Calculated properties

[HSE06 on r2SCAN+rVV10 geometries] Y+W co-substituted ZrO2 with the tetragonal P42/nmc structure (cation-site fractions: 6.25% Y, 3.12% W), fully relaxed, single Zr29Y2WO64 SQS (remark: not checked against measurements): calculated E_gap (counting any defect levels) = 4.43 eV
[DFT-LDA] perovskite PbTiO3, (111) film at 0% biaxial strain, space group Cm (remark: not checked against measurements): calculated E_gap = 1.56 eV
[HSE06 on r2SCAN+rVV10 geometries] Sr-doped polar orthorhombic Hf0.75Zr0.25O2 (Pca2₁) with Sr on 3.12% of cation sites and charge-compensating vacancies on 1.56% of O sites, σ = 0, one Hf23Zr8SrO63 SQS supercell, coherent polarization reversal with polar/spacer layer exchange (remark: another path to the same state is lower): calculated E_gap (at the transition state) = 5.22 eV
[HSE06 on r2SCAN+rVV10 geometries] Mg-Ti co-doped wurtzite GaN with 16.7% Mg and 16.7% Ti on the cation sites, (0001) film biaxially strained by +2%, one Ga32Mg8Ti8N48 SQS, P reversal in 48 f.u., lowest path found, path unconstrained: calculated E_gap (at the transition state) = 2.83 eV
[DFT (PBEsol)] Be-doped polar orthorhombic HfO2 (Pca2₁) with Be on 3.12% of cation sites and charge-compensating vacancies on 1.56% of O sites, (111) film, 0% biaxial strain, one Hf31BeO63 SQS (remark: not checked against measurements): calculated E_gap (counting any defect levels) = 3.78 eV
[HSE06 hybrid DFT] yttrium- and chlorine-doped tetragonal ZrO2 (space group P42/nmc) with Y on 3.12% of the cation sites and Cl on 1.56% of the anion sites, fully relaxed, single Zr31YO63Cl SQS (remark: not checked against measurements; the tetragonal cell is distorted, and is tetragonal only on average): calculated E_gap (counting any defect levels) = 5.69 eV
[HSE06 on r2SCAN+rVV10 geometries] wurtzite ZnO with Co on 8.33% of the cation sites, stress-free, one quasi-random Zn44Co4O48 cell (remark: this method missed its lab check; a structure has almost no gap, so the k-mesh may be too coarse): calculated E_gap (counting any defect levels) = 1.96 eV
[DFT (PBEsol)] h-BN-like bulk AlN (layers kept flat) with 2.08% cation-site Si and 2.08% anion-site C substitution, fully relaxed, single Al47SiCN47 SQS (remark: the same calculation in HSE06 missed its lab check): calculated E_gap (counting any defect levels) = 3.20 eV
[HSE06 on r2SCAN+rVV10 geometries] polar orthorhombic (Pca21) ZrO2, (101) film at -3% biaxial strain, lowest unconstrained path found for polarization reversal in 32 formula units: calculated E_gap (at the transition state) = 5.75 eV
[HSE06 on r2SCAN+rVV10 geometries] zinc blende BeO doped with 50% Mg on the cation sites, fully relaxed, single Be24Mg24O48 SQS (remark: this method missed its lab check): calculated E_gap (counting any defect levels) = 6.26 eV
[r2SCAN+rVV10] strontium and germanium co-doped zinc blende AlN, 12.5 at.% Sr and 12.5 at.% Ge on the cation sublattice, fully relaxed, single Al36Sr6Ge6N48 SQS (remark: the same calculation in HSE06 missed its lab check): calculated E_gap (counting any defect levels) = 2.13 eV
[r2SCAN meta-GGA] α-In2Se3-type Al2Se2Te monolayer ordered Se-Al-Se-Al-Te upward, reversed state with the fourfold cation uppermost, in-plane lattice held at the polar value, polar state having the fourfold cation beneath (remark: not checked against measurements): calculated E_gap = 2.40 eV